Calculated properties

Formula  Symmetry  Case  Functional  Remark  Summed spin population Σρ(Al) [electrons]  Summed spin population Σρ(H) [electrons]  Summed spin population Σρ(O) [electrons]  Summed spin population Σρ(Si) [electrons]
theta-Al2O3  C2/m  Si on Al's site next to interstitial H, charge +1, spin 1/2, on the Al site with 4 O at a mean 1.77 Å, about C1 symmetry  DD-PBE0 on HSE06 geometries  this charge is never the stable one  0.05  0.48  0.42  0.05